trigonal Al$_2$Mg$_2$S$_5$ (P$\bar{3}$m1, trigonal), temperature: 300 by HSE06+D3 => largest eigenvalue of the κ$_l$ tensor at 300 K (HSE06 + BTE) 16.75 W m⁻¹ K⁻¹, directionally averaged lattice thermal conductivity κ$_L$ of the isotopically pure crystal at 300 K from the HSE06 phonon BTE 12.07 W m⁻¹ K⁻¹, HSE06-BTE ratio of four-phonon to total scattering for heat-conducting modes at T = 300 K 6.2 %, phonon mean free path at 50% cumulative lattice thermal conductivity at 300 K (BTE, HSE06) 31.9 nm, 300 K lattice thermal conductivity (LTC) along a from the Peierls–Boltzmann equation using HSE06 16.75 W m⁻¹ K⁻¹, κ$_L$ along b at 300 K (BTE, HSE06) 16.75 W m⁻¹ K⁻¹
orthorhombic AgAsRb$_2$ (Cmcm, orthorhombic) by r²SCAN+rVV10 => D$_{calc}$ 4.57 g/cm^3, signed distance to the hull of all other phases (positive above) -34 meV per atom, cohesive energy per atom 2.43 eV atom⁻¹